First-principles data

At the DFT-r2SCAN level, NbN (Fm-3m) shows a net moment of 0.00 μB/atom.
At the r2SCAN+U level, Ba2SrY2Cu2PtO10 (C2/m) shows a net moment of 0.00 μB/atom.
At the r2SCAN+rVV10 level, trigonal CoSb₂Te₅ (P3̄m1, No. 164) shows a net moment of 0.00 μB/atom.
According to r2SCAN+rVV10, monoclinic RuYClO₆ (P2₁/c, No. 14) has a net moment of 0.00 μB/atom.
According to DFT-r2SCAN, monoclinic IrLi₂TeSe₅ (P2₁, No. 4) has a net moment of 0.00 μB/atom.
At the DFT-r2SCAN level, NbVO5 (P42/m) shows a net moment of 0.00 μB/atom.
At the DFT-r2SCAN level, monoclinic BiLaO₄ (P2₁/c, No. 14) shows a net moment of 0.00 μB/atom.
According to r2SCAN+rVV10, monoclinic Co₃Nb₂As₆ (C2/m, No. 12) has a net moment of 0.00 μB/atom.
According to DFT-r2SCAN, tetragonal HfTe (I4₁md, No. 109) has a net moment of 0.00 μB/atom.
At the DFT-r2SCAN level, tetragonal GaCo₄Mn₂ (P4mm, No. 99) shows a net moment of 1.69 μB/atom.
At the DFT-r2SCAN level, tetragonal AlMn₂MgGe₂ (P4/nmm, No. 129) shows a net moment of 0.00 μB/atom.
According to DFT-r2SCAN, rhombohedral Cd₂Zr₃B₄ (R3̄m, No. 166) has a net moment of 0.00 μB/atom.
According to r2SCAN+rVV10, monoclinic IrSbTe₄ (Pc, No. 7) has a net moment of 0.00 μB/atom.
At the r2SCAN+U level, rhombohedral MoNi₃O₆ (R3, No. 146) shows a net moment of 0.00 μB/atom.
According to DFT-r2SCAN, trigonal Ni₆NdCa (P3m1, No. 156) (remark: 4f moments left out; the magnetic order is undecided) has a net moment of 0.20 μB/atom.
At the DFT-r2SCAN level, CuScO3 (R3c) shows a net moment of 0.00 μB/atom.
At the DFT-r2SCAN level, orthorhombic ZrLa₂O₅ (Pnma, No. 62) shows a net moment of 0.00 μB/atom.
According to DFT-r2SCAN, orthorhombic TiY₂N₂ (Cmm2, No. 35) has a net moment of 0.02 μB/atom.
At the vdW-DF-cx level, cubic BiAuBa (F4̄3m, No. 216) shows a net moment of 0.00 μB/atom.
At the DFT-r2SCAN level, Na9Ni7Al12O36 (Amm2) (remark: the magnetic order is undecided) shows a net moment of 0.05 μB/atom.
At the r2SCAN+rVV10 level, tetragonal V₂CsSe₂ (I4/mmm, No. 139) shows a net moment of 0.00 μB/atom.
At the DFT-r2SCAN level, BaGa2TiO6 (R-3m) shows a net moment of 0.00 μB/atom.
At the DFT-r2SCAN level, ZnAlGeN3 (P21) shows a net moment of 0.00 μB/atom.
At the r2SCAN+U level, triclinic V₃TiO₈ (P1, No. 1) shows a net moment of 0.25 μB/atom.
At the r2SCAN+rVV10 level, orthorhombic Ge₂WO₇ (Immm, No. 71) shows a net moment of 0.00 μB/atom.
At the DFT-r2SCAN level, Zn3BN3 (Pnma) shows a net moment of 0.00 μB/atom.
According to r2SCAN+rVV10, monoclinic SrAlO₅As (C2/c, No. 15) has a net moment of 0.00 μB/atom.
At the r2SCAN+U level, ilmenite-type VMnO₃ (P1̄, No. 2) shows a net moment of 0.00 μB/atom.
At the r2SCAN+rVV10 level, Co3Ag3Sb4 (I-43d) shows a net moment of 0.27 μB/atom.
According to r2SCAN+rVV10, monoclinic Bi₃ScAs₄ (Pc, No. 7) has a net moment of 0.00 μB/atom.
At the DFT-r2SCAN level, tetragonal Tc₂TaZr₂C₃ (I4/mmm, No. 139) shows a net moment of 0.00 μB/atom.
At the DFT-r2SCAN level, orthorhombic Cr₄Si₃ (Pna2₁, No. 33) shows a net moment of 0.03 μB/atom.